VPd [Pmma], +0.75% uniaxial strain along [100] | DFT (r2SCAN) | minimum optical phonon frequency ω_min at the Γ point (imaginary modes negative) 44.56 cm-1
trigonal PbPtAsO₆ [P312, #149] | MACE-MPA-0 (machine-learned potential) | compression modulus 73 GPa
Sr2OIBr [Ima2], +0.75% biaxial strain in the (100) plane | MACE-MPA-0 (machine-learned potential) | ΔE vs. the undeformed cell 0.532 meV per atom | mean in-plane stress (negative in compression) 0.358 GPa
tetragonal ZnRuZrHf [I4/mmm, #139] | hybrid DFT (HSE06) (remark: without LO-TO splitting) | highest-frequency Γ mode without LO–TO splitting 234 cm-1
cubic SnNbBa₂O₆ [Fm3̄m, #225] | DFT (r2SCAN) | density 6.469 g/cc | mean nearest-neighbor separation 2.214 Å | lattice constant a 8.424 Å | average distance from Nb to its 6 nearest neighbors 1.995 Å | average distance from Sn to its 6 nearest neighbors 2.217 Å
tetragonal HfNbCN [I4̄m2, #119] | MACE-MPA-0 (machine-learned potential) | Hill shear modulus 164.0 GPa | aggregate Young's modulus Y (VRH) 414.7 GPa | elastic stiffness coefficient c11 602.2 GPa | elastic stiffness coefficient c12 161.2 GPa | elastic stiffness coefficient c13 141.6 GPa | elastic stiffness coefficient c33 552.7 GPa
monoclinic ordered Hg₀.₂₅Zn₀.₇₅Te [Cm, #8] | DFT (r2SCAN) | electron effective mass m* 0.09 m₀
trigonal LuLiTe₂ [P3m1, #156] | hybrid DFT (HSE06) | formation energy per atom -1.44 eV atom⁻¹
orthorhombic IrNbZr₂ [Ama2, #40] | DFT (r2SCAN) | N(E) within ~0.2 eV of EF 0.927 states/eV per atom
tetragonal ScFrO₂ [I4̄2d, #122] | DFT-PBEsol | electron effective mass m* 0.31 m₀
tetragonal SnMnMg [P4/nmm, #129] | hybrid DFT (HSE06) | net spin moment 0.00 μB per atom
L12 Pt₃Ni | DFT (LDA) | cell volume per atom 13.8 Å^3/atom